Computed values

cubic Ta2VMo [Fm-3m, cubic] by DFT-r2SCAN -> 5d orbital population per Ta atom (occupied states) 4.0, Ta 5d-band center vs. E_F (occupied states) -2.12 eV, 3d orbital population per V atom (occupied states) 3.8, V 3d-band center vs. E_F (occupied states) -1.59 eV, 4d orbital population per Mo atom (occupied states) 5.4, Mo 4d-band center vs. E_F (occupied states) -2.12 eV
monoclinic ordered CaTe0.75S0.25 [P2/c, monoclinic] by r²SCAN+rVV10 -> 5s orbital population per Te atom (occupied states) 1.8, centre of gravity of the occupied Te 5s states with respect to the top of the valence band -10.16 eV, 5p orbital population per Te atom (occupied states) 5.4, centre of gravity of the occupied Te 5p states with respect to the top of the valence band -1.70 eV, 3p orbital population per S atom (occupied states) 5.4, centre of gravity of the occupied S 3p states with respect to the top of the valence band -2.37 eV
FeCo3Ga2 [P4/mmm] by DFT-r2SCAN -> 4p orbital population per Ga atom (occupied states) 2.5, Ga 4p-band center vs. E_F (occupied states) -4.52 eV
orthorhombic ScTi2N3 [Immm, orthorhombic] by DFT-r2SCAN -> 3d orbital population per Sc atom (occupied states) 1.6, Sc 3d-band center vs. E_F (occupied states) -4.42 eV, 3d orbital population per Ti atom (occupied states) 2.4, Ti 3d-band center vs. E_F (occupied states) -3.95 eV, 2p orbital population per N atom (occupied states) 4.2, N 2p-band center vs. E_F (occupied states) -4.99 eV